First-principles data

CsPdF$_{3}$ (space group Pm-3m)
functional: r²SCAN
theoretical energy band gap: 1.90 eV